Simulation summary

a-In–Ga–Zn–O with cation ratio In:Ga:Zn = 3:2:1, O vacancy with one H 3.4 Å away (charge 0; as H on metal; the missing O was bonded to 1 Ga and 3 Zn; the metals nearest to the vacant site are Zn at 1.7 Å, Ga at 1.8 Å, Zn at 2.0 Å, In at 3.2 Å and Ga at 3.5 Å) / HSE06 (remark: not checked against measurements; a learned potential made the glass) / energy relative to the mean of the two neighbouring charge states (positive if this form is never stable) 1.57 eV
amorphous oxide of In and Ga in the atomic ratio 1:5, O vacancy holding one H (charge 0; as H on metal; the missing O was bonded to 3 Ga; nearest metals Ga at 1.8 Å, Ga at 2.1 Å, Ga at 2.1 Å, In at 3.2 Å and Ga at 3.4 Å) / HSE06 (remark: not checked against measurements; a learned potential made the glass; it may ionize in a larger cell) / energy relative to the mean of the two neighbouring charge states (positive if this form is never stable) 0.84 eV
amorphous In-Ga-Zn oxide (In:Ga:Zn = 1:2:1), O vacancy with one H 3.7 Å away (charge 0; as H on metal; the missing O was bonded to 1 In and 2 Ga; the metals nearest to the vacant site are In at 1.7 Å, Ga at 1.8 Å, In at 2.7 Å, Ga at 2.8 Å and Ga at 3.2 Å) / HSE06 (remark: not checked against measurements; a learned potential made the glass; it may ionize in a larger cell) / energy relative to the mean of the two neighbouring charge states (positive if this form is never stable) 1.04 eV
amorphous In-Ga oxide (In:Ga = 1:1), O vacancy holding one H (charge 0; as H on metal; the missing O was bonded to 2 In and 1 Ga; nearest metals Ga at 2.0 Å, In at 2.0 Å, In at 2.1 Å, In at 3.7 Å and Ga at 3.7 Å) / HSE06 (remark: not checked against measurements; a learned potential made the glass; it may ionize in a larger cell) / energy relative to the mean of the two neighbouring charge states (positive if this form is never stable) 0.73 eV